First-principles data

Co5Si (Cmmm) / PBEsol / compression modulus: 232 GPa
Sc2HfN2 (scandium hafnium nitride) (R-3m) / rVV10 / compression modulus: 140 GPa
Ta-Nb compound Ta2Nb (I4/mmm) / PBEsol / compression modulus: 201 GPa
MgSc2Au (P4/mmm) / MACE-MPA-0 (machine-learned potential) / compression modulus: 68 GPa
CaBePH (P3m1) / PBEsol / compression modulus: 75 GPa
BaTiN2 (barium titanium nitride) (I-42d) / PBEsol / compression modulus: 102 GPa
TaWN (tantalum tungsten nitride) (P4/nmm) / PBEsol / compression modulus: 344 GPa
Ti-Zn-In compound Ti2ZnIn (P4/mmm) / HSE06 / compression modulus: 110 GPa